Simulation summary

Task: estimate the ωB97M-V/SMD//B3LYP-D4 result for the first transition state in the aqueous cleavage of the In-P bond of In(OH)2(H2O)-PH2 (a cluster model of InP) by HCl (3 further explicit waters, etchant at 1 mol/L, its parts already together, a path on which the metal first binds the new group; at this point: In-Cl forms).
Answer: In-P WBO (bond to leaving group) 0.96, IAO charge on the central In atom 1.30 e, IAO charge on the leaving P -0.21 e and bond order (Wiberg) of the nascent In–Cl bond 0.24

Task: estimate the ωB97M-V/SMD//B3LYP-D4 result for the second transition state in the aqueous oxidation of the In-P bond of In(OH)2(H2O)-PH2 (a cluster model of InP) by HO2⁻ (3 further explicit waters, etchant at 1 mol/L, multistep oxidation; at this point: In-O forms).
Answer: In-P WBO (bond to leaving group) 0.66, IAO charge on the central In atom 1.34 e, IAO charge on the leaving P 0.84 e and bond order (Wiberg) of the nascent In–O bond 0.08